Formula, Symmetry, Case, Method, Result
Al4NbGa3, I4/mmm, keeping the Zr4NbGa3 lattice, GGA-PBEsol, electronic density of states near the Fermi level (within about 0.2 eV) 0.524 states/eV per atom
NiCuAl2, P4/mmm, "+2% biaxial strain in the (001) plane, other dimensions held", TM, electronic density of states near the Fermi level (within about 0.2 eV) 0.248 states/eV per atom; ⟨vF⟩ 8.796 10⁵ m/s; strain energy per atom 9.481 meV/atom; average in-plane stress (σxx + σyy)/2 (tensile > 0) 6.495 GPa
Co7Cu, Fm-3m, -, BEEF-vdW, electronic density of states near the Fermi level (within about 0.2 eV) 1.216 states/eV per atom; electron spin polarization in an energy window around EF -78.81 %; Hill shear modulus 78.76 GPa; E_Hill 206.0 GPa; second-order elastic constant C11 234.1 GPa; second-order elastic constant C12 151.2 GPa
ZnCu2Al3, P4/mmm, -, r²SCAN, electronic density of states near the Fermi level (within about 0.2 eV) 0.270 states/eV per atom